Simulation summary

We ran LAK on LiAg5Pb2 (Pm) and found that its N(E) within ~0.2 eV of E$_F$ is 0.255 states/eV per atom. We ran DFT-PBE on Ruddlesden-Popper distrontium stannate (I4/mmm) (+1.2% (100) biaxial strain) and found that its mean atomic volume is 16.0 Å³/atom. When NbSSe (P$\bar{6}$m2) (+1.5% uniaxial strain parallel to [0001]) is calculated with GFN1-xTB (tight binding), the N(E) within ~0.4 eV of E$_F$ is 1.038 states/eV per atom, the elastic strain energy is 1.795 meV/atom and the longitudinal stress in uniaxial tension (+) or compression (−) is 2.424 GPa. When HfV3O8 (Immm) is calculated with SevenNet-l3i5 (machine-learned potential), the Hill-averaged shear modulus G$_H$ is 87.00 GPa and the polycrystalline Young's modulus (Hill) is 230.5 GPa. When ordered MgGe$_{0.5}$Si$_{0.5}$N$_2$ (P2$_1$) (+1% (010) biaxial strain) is calculated with PBE+D3, the electron band mass is 0.30 m₀. We ran rev-vdW-DF2 on copper aluminum selenide (Amm2) (-1% (001) biaxial strain) and found that its N(E) within ~0.2 eV of E$_F$ is 0.190 states/eV per atom, its average band velocity magnitude at E$_F$ is 8.656 10⁵ m/s, its elastic strain energy is 2.574 meV/atom and its mean biaxial stress (tension positive) is -2.023 GPa. When RbSbF6 (R-3) (on the lattice of CsSbF6) is calculated with DFT-PBEsol (remark: without LO-TO splitting), the maximum zone-center phonon frequency (no LO-TO splitting) is 628 cm-1. We ran DFT-PBEsol on FeCoPt (Imm2) and found that its mean atomic volume is 12.4 Å³/atom. When CsCl-type ruthenium monosilicide (Pm$\bar{3}$m) (-4.5% uniaxial strain parallel to [001]) is calculated with RPBE, the lowest optical phonon frequency at Γ (imaginary shown as negative) is 237.3 cm-1. We ran DFT (LDA) on ordered InSe$_{0.5}$S$_{0.5}$ (P$\bar{3}$m1) (remark: without LO-TO splitting) and found that its maximum zone-center phonon frequency (no LO-TO splitting) is 283 cm-1. When Ni$_5$Au$_2$ (C2/m) (-3% (001) biaxial strain) is calculated with DFT-PBE, the lattice constant a is 8.126 angstrom, the lattice parameter b is 3.551 angstrom, the c is 6.209 angstrom, the ρ$_{calc}$ is 12.86 g/cm^3, the average nearest-neighbour interatomic distance is 2.528 angstrom and the d$_{min}$(Ni–first shell) is 2.499 angstrom. We ran PBE+D3(BJ) on ordered Zr$_{0.5}$Ti$_{0.5}$SnS$_4$ (P2/m) (+1.6% biaxial (001) strain at constant perpendicular cell length) and found that its theoretical electronic band gap is 0.00 eV. When ordered Mg$_{0.5}$Zn$_{0.5}$Te (P$\bar{4}$m2) (+1% (001) biaxial strain) is calculated with DFT (LDA), the theoretical electronic band gap is 1.37 eV. We ran r2SCAN+rVV10 on a free-standing 2D crystal of GeBiSbS$_4$ (biaxially strained in plane by +2%) (remark: doubtful) and found that its ionization potential is 5.97 eV. When InTlNSb (P3m1) is calculated with PET-OMat-S (machine-learned potential) (remark: without LO-TO splitting), the maximum zone-center phonon frequency (no LO-TO splitting) is 472 cm-1. We ran PET-MAD-S 1.6 (machine-learned potential) on Ca2SnS4 (Ama2) and found that its mean atomic volume is 24.6 Å³/atom. We ran DFT-PBE on Pd$_6$MnO$_8$ (Fm$\bar{3}$m) and found that its mean atomic volume is 12.0 Å³/atom. When titanium monosilicide (Cmmm) (at 2.5 gigapascals) is calculated with PET-OMat-S (machine-learned potential), the lowest optical phonon frequency at Γ (imaginary shown as negative) is 159.3 cm-1. We ran HSE06@PBE on ordered Mg$_{0.5}$Zn$_{0.5}$SnO$_3$ (R3) and found that its theoretical direct band gap is 3.874 eV. When Sn$_2$FeTaO$_6$ (Fm$\bar{3}$m) is calculated with DFT-PBEsol (remark: not the ground state), the formation energy is -1.71 eV/atom. When trititanium aluminide (P6$_3$/mmc) is calculated with DFT-PBE, the ρ$_{calc}$ is 4.248 g/cm^3, the average nearest-neighbour interatomic distance is 2.829 angstrom, the lattice constant a is 5.753 angstrom, the c is 4.652 angstrom and the mean Ti-site bond distance (CN = 12) is 2.870 angstrom. Experimentally, Ti3Al (P63/mmc) has a density of 4.2 g/cm³ and a = 5.775, c = 4.638 Å (α2 (DO19)). We ran LDA+SOC on MgCdS2 (P3m1) and found that its theoretical direct band gap is 1.620 eV. When ordered Cd$_{0.8}$Hg$_{0.2}$Se (Imm2) is calculated with HSE06@PBE, the theoretical electronic band gap is 1.03 eV. We ran PET-OMat-S (machine-learned potential) on AgNiSb$_2$ (P$\bar{3}$m1) and found that its C44 is 30.77 GPa, its polycrystalline Poisson's ratio ν (Hill average) is 0.343, its v$_L$ (polycrystal) is 3.824 km/s, its transverse elastic wave velocity in the polycrystal is 1.869 km/s and its Debye characteristic temperature from elastic data is 227.0 K. We ran WC on a free-standing 2D crystal of vanadium(IV) sulfide (remark: doubtful) and found that its net magnetization is 0.05 μ_B/atom. When ordered Sn$_{0.25}$Ge$_{0.25}$Si$_{0.5}$O$_2$ (P1) (+1% biaxial (001) strain at constant perpendicular cell length) is calculated with DFT-PBE, the elastic strain energy is -0.040 meV/atom and the mean biaxial stress (tension positive) is 0.304 GPa. We ran DFT-PBEsol on a free-standing 2D crystal of LiGaSSe (cell parameters taken from InGaSSe) (remark: doubtful) and found that its ionization potential is 5.76 eV. When gamma′-trinickel aluminide (Pm$\bar{3}$m) (at 4 gigapascals) is calculated with DFT-PBE, the net magnetization is 0.16 μ_B/atom. Experiment gives Ni3Al (L12, Pm-3m) at ambient pressure a saturation moment per atom of 0.0575 μB. We ran DFT-PBEsol on TlInS2-II (R-3m) (+6.75% shear strain between [0001] and [11-20]) and found that its elastic strain energy is 9.032 meV/atom and its τ$_{shear}$ is 1.834 GPa. We ran DFT-PBE on Ag$_5$CuSn$_2$ (Immm) (+2.4% (010) biaxial strain) and found that its theoretical electronic band gap is 0.00 eV. When boron nitride (Fmm2) is calculated with DFT (LDA), the lowest optical phonon frequency at Γ (imaginary shown as negative) is 755.0 cm-1. When La$_2$SSe$_2$ (P$\bar{6}$m2) (-1.5% biaxial (10$\bar{1}$0) strain at constant perpendicular cell length) is calculated with DFT-PBE, the elastic strain energy is 5.456 meV/atom and the mean biaxial stress (tension positive) is -1.660 GPa.